Calculated properties

intermetallic CuAl (001) surface [P2/m] | r²SCAN | surface energy 0.85 J/m2
silver vanadium oxide (Ag11V12O36) [Cm] | r²SCAN | volume 12.6 Å³/atom
BaKO12SrTi4Y [P2/c] | HSE | calculated least direct gap 6.02 eV | calculated band gap with spin-orbit coupling 5.92 eV | density 3.83 g/cm³ | energy above competing phases 23 meV/atom
intermetallic Na4CaPd15 [P4/mmm] | r²SCAN | energy of formation -0.12 eV/atom
barium nickel niobium oxide (Ba2NiNbO6) [R-3m] | r²SCAN+U | energy of formation -2.71 eV/atom
beta-manganese monosulfide | HSE | calculated least direct gap 3.34 eV
AsO4Sb [P21/m] | HSE | calculated least direct gap 5.03 eV | density 4.42 g/cm³
Be2SSe3Zn2 [Pmn21] | a search for surface states (r²SCAN) (remark: may differ on a face or cut of like energy) | calculated part of the gap that surface states fill 0.00 eV | calculated reach of filled surface states into the gap 0.00 eV | calculated reach of empty surface states into the gap 0.00 eV
tin germanide (SnGe9) [P2/c] | r²SCAN+rVV10 | density 5.41 g/cm³ | energy above competing phases 20 meV/atom | cohesive energy 3.98 eV/atom
intermetallic Ba5NiPd3Zn [Cmc21] | r²SCAN | density 5.94 g/cm³ | energy above competing phases 67 meV/atom | cohesive energy 3.23 eV/atom | states at Fermi level 0.58 per eV per atom
rubidium barium indium phosphide (RbBaInP2) [C2/m] | r²SCAN+rVV10 | density 4.20 g/cm³ | cohesive energy 3.35 eV/atom
Sc2Th3N6 [R-3c] | HSEsol | net moment 0.00 μB/atom